When a neutral Mn self-interstitial in BaMnO$_{8}$S$_{2}$ (P321) (36-atom simulation cell) is calculated with LDA+U, the net spin magnetic moment per cell is 18.07 μ_B and the highest spin moment of any atom is 4.414 μ_B. We ran HSE on a (110) film of Ti4CuZn (about 10 Å thick, with Au for the outermost Cu) and found that its magnetization M is 0.36 μ_B/atom. We ran r²SCAN on Nb$_{2}$Si$_{2}$V (P4/mbm) and found that its electronic DOS in a window of about ±0.2 eV centered on the Fermi energy is 0.673 states/eV per atom. When a neutral vacancy on the Zn sublattice (site 4 of 7) in ordered Hg$_{0.125}$Zn$_{0.875}$S (Cm) (32-atom simulation cell) is calculated with HSE (remark: doubtful: the run may have ended in a false, metastable or unconverged electronic or spin state), the computed widest gap in the density of states around E$_{F}$ is 2.236 eV and the computed occupied-unoccupied gap is 0.000 eV. We ran r²SCAN on As$_{2}$C$_{2}$HfTi$_{3}$(11$\bar{2}$0) (P3m1) (6.4 Å thick film) and found that its surface energy σ is 2.08 J/m^2. We ran GGA-PBEsol on Co$_{3}$Hf$_{2}$Zr (P4/mmm) and found that its electronic DOS in a window of about ±0.4 eV centered on the Fermi energy is 0.954 states/eV per atom, its spin polarization near the Fermi level is -4.07 % and its highest spin moment of any atom is 0.828 μ_B. When Ge substituting for Al (site 4 of 4) in CaMg3Al8 (P3m1) (1 in 24) is calculated with r²SCAN, the electronic DOS in a window of about ±0.4 eV centered on the Fermi energy is 0.400 states/eV per atom. When a neutral vacancy on the Sn sublattice in BiPd$_{9}$Sn$_{2}$ (P4/mmm) (24-atom simulation cell) is calculated with GGA-PBEsol, the electronic DOS in a window of about ±0.4 eV centered on the Fermi energy is 0.608 states/eV per atom. We ran r²SCAN on Pd$_{4}$Yb$_{3}$ (R$\bar{3}$) and found that its c lattice constant is 5.722 Å. We ran HSE on N$_{3}$WY(1 0 0) (Ama2) (3.7 Å thick film) and found that its computed energy gap is 2.39 eV. When Ag$_{3}$GeS$_{4}$(1 1 0) (Pmn2$_{1}$) (10.2 Å thick film) is calculated with vdW-DF-cx, the ionization potential is 5.71 eV. We ran GGA-PBEsol on the (100) surface of AgBO2 (C2/c) (8.7 Å film) and found that its surface energy σ is 0.73 J/m^2.